{"formula": "monoclinic SnLa4SbSe2", "sg": "#10", "case": "neutral antimony on the selenium site (site 2 of 2), 32-site supercell, all Δμ = 0 relative to the elemental phases", "xc": "HSE06 hybrid DFT", "remark": "doubtful: it includes the strain energy of another functional's geometry", "energy of formation [eV]": 1.5}
{"formula": "chalcopyrite ZnGeP2", "case": "lead substituting for zinc, sublattice concentration 1/8", "xc": "HSE06 hybrid DFT", "calculated largest spacing between adjacent energy levels near the Fermi level [eV]": 0.341, "calculated occupied-unoccupied gap [eV]": 0.000, "expt.": "undoped ZnGeP2 (chalcopyrite, I-42d): band gap = 2.2 eV (298 K)"}